With HSE06 hybrid DFT, we obtain for the Cl_O–Ga_Zr center in monoclinic ZrO2 in P21/c, monoclinic (charge -1, spin 1/2, on the O site with 3 Zr at a mean 2.09 Å, about C1 symmetry, nucleus: O with 4 Zr at 2.12 to 2.30 Å, 2.12 Å from the atom with the most spin) (remark: this charge is never the stable one) a ¹⁷O A-tensor eigenvalue of smallest magnitude of 6.55 MHz, a ¹⁷O principal hyperfine coupling constant (middle by magnitude) of 9.06 MHz, a ¹⁷O A-tensor eigenvalue of largest magnitude of -12.0 MHz and a core contribution to the ¹⁷O Fermi contact term of 3.09 MHz.